Compound, System, Functional, Remark, Result
gas-phase oxidative addition of GeH4 to RhH(CO)3 to form RhH2(GeH3)(CO)3, -, ωB97X-D3(BJ), -, Hirshfeld charge of the rhodium atom in the product 0.17 e
"initially bare α-Al2O3(1-102), after replacing 6.6 O per nm² by 2 Cl each", "removal of one surface atom as AlCl3(g), 1.22 nm² cell", rev-vdW-DF2//r2SCAN+rVV10, "not checked against measurements; a rebuilt layer, which a real surface needn't reach; an upper bound", "E_removal (easiest site found, any ligands from the surface) 1.23 eV"
amorphous SrTiO3 network, "reaction Sr-O + HF → Sr-F + H-O of one molecule with one Sr-O bond, mean over 3 typical bonds", r2SCAN on r2SCAN+rVV10 geometries, the same calculation in r2SCAN+rVV10 missed its lab check on reaction energies; a learned potential made the glass; the search is unsure in glasses with a metal; at some sites the attacked bond doesn't fully break, energy of the product minus that of the free molecule plus the empty glass -0.83 eV
clean Cu(100), "ordered monolayer of the alcohol C4H10O (R-OH → RO* + ½ H2, R = butyl), 5.26 molecules per nm², 2 per cell", rev-vdW-DF2, this kind of calculation missed its lab check; such tilts were far too large, tail tilt ⟨θ⟩ from the surface normal 40 degrees